| compound | space group | method | remark | result |
|---|---|---|---|---|
| Ni2ZnGe | Fm-3m | RPBE | not checked against measurements | product of bulk resistivity and electron mean free path, ρ₀λ, for constant mean free path 7.46 ×10⁻¹⁶ Ω m² |
| AlB2-type tantalum diboride | - | RPBE | not checked against measurements | ρλ along the a axis at constant λ 5.94 ×10⁻¹⁶ Ω m²; ρ₀λ product along c (constant mean free path approximation) 5.72 ×10⁻¹⁶ Ω m²; product of bulk resistivity and electron mean free path, averaged over current directions, with constant mean free path 5.87 ×10⁻¹⁶ Ω m² |